Calculated properties

rhombohedral Al1 Ge1 Te1 in R-3m, No. 166, neutral Te vacancy (V<sub>Te</sub>), Te-rich
functional: r2SCAN+rVV10
defect formation enthalpy ΔH<sub>f</sub>: 3.2 eV

half-Heusler ZrNiBi, neutral Zr vacancy (V<sub>Zr</sub>), Zr-rich
functional: r2SCAN
defect formation enthalpy ΔH<sub>f</sub>: -1.1 eV

monoclinic Cd2 I12 Zn5 in P2<sub>1</sub>/m, No. 11, neutral Cd vacancy (V<sub>Cd</sub>), Cd-rich
functional: r2SCAN+rVV10
defect formation enthalpy ΔH<sub>f</sub>: 0.6 eV

AlCr2N3 in P-3m1, neutral N vacancy, N-rich
functional: r2SCAN+rVV10
defect formation enthalpy ΔH<sub>f</sub>: 3.0 eV

Mg3WO6 in R3, neutral O vacancy, O-rich
functional: r2SCAN
defect formation enthalpy ΔH<sub>f</sub>: 6.2 eV

Bi2O3 in Pa-3, neutral Bi vacancy, Bi-rich
functional: r2SCAN
defect formation enthalpy ΔH<sub>f</sub>: 4.9 eV

cubic Ba2 Ir1 Li1 O6 in Fm-3m, No. 225, neutral O vacancy (V<sub>O</sub>), O-rich
functional: r2SCAN
defect formation enthalpy ΔH<sub>f</sub>: 1.0 eV

trigonal S12 Se11 Sn2 W8 in P-3, No. 147, neutral W vacancy (V<sub>W</sub>), W-rich
functional: r2SCAN+rVV10
defect formation enthalpy ΔH<sub>f</sub>: 6.3 eV

Na2FeAlO4 in C2221, neutral O vacancy, O-rich
functional: r2SCAN+U
defect formation enthalpy ΔH<sub>f</sub>: 5.7 eV

Sc6Al4N3 in Cmcm, neutral Al vacancy, Al-rich
functional: r2SCAN
defect formation enthalpy ΔH<sub>f</sub>: 0.4 eV

Sr16Ge3As2Te7 in P1, neutral Te vacancy, Te-rich
functional: r2SCAN+rVV10
defect formation enthalpy ΔH<sub>f</sub>: 4.4 eV

Ca2CuAsTe in P63/mmc, neutral Te vacancy, Te-rich
functional: r2SCAN+rVV10
defect formation enthalpy ΔH<sub>f</sub>: 4.1 eV

monoclinic Al3 Cd1 P5 Si1 in P2<sub>1</sub>, No. 4, neutral Cd vacancy (V<sub>Cd</sub>), Cd-rich
functional: r2SCAN
defect formation enthalpy ΔH<sub>f</sub>: 3.5 eV

tetragonal As4 Cd1 In4 Te1 in I-4, No. 82, neutral Cd vacancy (V<sub>Cd</sub>), Cd-rich
functional: r2SCAN+rVV10
defect formation enthalpy ΔH<sub>f</sub>: 2.6 eV

orthorhombic In6 N4 Ni13 Pd4 Pt1 in Pmm2, No. 25, neutral N vacancy (V<sub>N</sub>), N-rich
functional: r2SCAN
defect formation enthalpy ΔH<sub>f</sub>: -0.2 eV

beta-MgMoO<sub>4</sub>, neutral O vacancy (V<sub>O</sub>), O-rich
functional: r2SCANh
defect formation enthalpy ΔH<sub>f</sub>: 4.7 eV